Calculated properties

According to r2SCAN, CeO2 (No. 225) (fluorite phase, (001)[110] shear deformation with the remaining strain components free to relax) (remark: past the first instability in r2SCAN) has an interatomic distance of the most elongated Ce-O neighbor pair at 21% applied shear strain of 2.612 angstrom.